third first-order saddle point in the Br₂-driven aqueous oxidation of the Al-As bond of the AlAs cluster model Al(OH)₂(H₂O)-AsH₂, 3 further explicit waters, etchant at 1 mol/L, multistep oxidation; at this point: Al-As breaks
functional: B3LYP-D4/C-PCM
d(Al–As) for the bond to the leaving group: 2.860 Å
magnitude of the imaginary wavenumber: 48 cm^-1